Calculated properties

PBEsol predicts that AgAl3Ti (space group P3m1, no. 156) (at a pressure of 15 GPa) has an average volume per atom of 16 Å3/atom.
r2SCAN predicts that F3O3Rb3Te (space group R3, no. 146) has a formation enthalpy of -2.2 eV atom⁻¹.
rev-vdW-DF2 gives B2 AlPd (+1% strain applied along the [111] axis) a density of electronic states g(E) within roughly 0.2 eV on either side of the Fermi level of 0.317 states/eV per atom, a Fermi-surface average of v_F of 10.48 10⁵ m/s, an E(ε) − E(0) of 0.914 meV atom⁻¹ and an axial stress under uniaxial loading (tensile positive) of 2.096 GPa.
r2SCAN+D3(BJ) gives HfS2SnTe2 (space group P-3m1, no. 164) (ε_biax = -1% in the (0001) plane) an ε_⊥ (normal to the (0001) plane) of 0.699 %.
EAM (force field) predicts that Ag3Ni (space group P6_3/mmc, no. 194) has a lowest ω_opt(Γ) (< 0 if imaginary) of 55.39 1/cm.
SevenNet-0 (machine-learned potential) gives AgFePt2 (space group P4/mmm, no. 123) an average volume per atom of 15 Å3/atom.
PBEsol predicts that BiNdTe (space group P4/nmm, no. 129) has a net magnetic moment μ of 1.0 μB per atom.
HSE06 predicts that chalcopyrite AlCuTe2 (ε_biax = +3% in the (001) plane, all other strains zero) has an electron effective mass m* of 0.13 m_0.